Crystal & Symmetry & Functional & Excess of the least direct gap over the band gap by DD-r2SCANH [eV] \\
\hline
TiSnF6 & No. 148 & DD-r2SCANH with spin-orbit coupling & 0.01 \\
Ba2RuC18H18Cl6 & No. 147 & DD-r2SCANH with spin-orbit coupling & 0.15 \\
CuZn2GaS4 & No. 17 & DD-r2SCANH with spin-orbit coupling & 0.00 \\
Ge3Si & I-42d & DD-r2SCANH with spin-orbit coupling & 0.16 \\
La2MgSiO6 & No. 148 & DD-r2SCANH with spin-orbit coupling & 0.16 \\
BaHg2Te3 & P-62m & DD-r2SCANH with spin-orbit coupling & 0.01 \\
CdZnInSbTe2 & No. 8 & DD-r2SCANH with spin-orbit coupling & 0.00 \\
CuCd2GaTe4 & No. 82 & DD-r2SCANH with spin-orbit coupling & 0.00 \\
KAuH3 & No. 139 & DD-r2SCANH with spin-orbit coupling & 0.04 \\
Bi2O2(TeO3) & No. 39 & DD-r2SCANH with spin-orbit coupling & 0.00 \\
Mg3GeSb4(BF4)4F18 & No. 148 & DD-r2SCANH with spin-orbit coupling & 0.05 \\
orthorhombic BaGeO3 & - & DD-r2SCANH with spin-orbit coupling & 0.05 \\
NaGaTe2 & Pna21 & DD-r2SCANH with spin-orbit coupling & 0.00 \\
LuHO & No. 14 & DD-r2SCANH with spin-orbit coupling & 0.18 \\
Cs2AgTaTe4 & No. 5 & DD-r2SCANH with spin-orbit coupling & 0.17 \\
CuZn2AlTe4 & I-4 & DD-r2SCANH with spin-orbit coupling & 0.00 \\
AlAs & No. 55 & DD-r2SCANH with spin-orbit coupling & 0.05 \\
Li2MgNb4O8 & No. 10 & DD-r2SCANH with spin-orbit coupling & 0.04 \\
ordered BeTe0.25Se0.75 & No. 215 & DD-r2SCANH with spin-orbit coupling & 0.00 \\
Bi2S3 & No. 166 & DD-r2SCANH with spin-orbit coupling & 0.00 \\
Pt(SO4)2 & No. 12 & DD-r2SCANH with spin-orbit coupling & 0.17 \\
K2NiF4-type Ba2ZrO4 & - & DD-r2SCANH with spin-orbit coupling & 0.16 \\
Mg2GeSe4 & No. 121 & DD-r2SCANH with spin-orbit coupling & 0.25 \\
YCuTe2 & No. 156 & DD-r2SCANH with spin-orbit coupling & 0.90 \\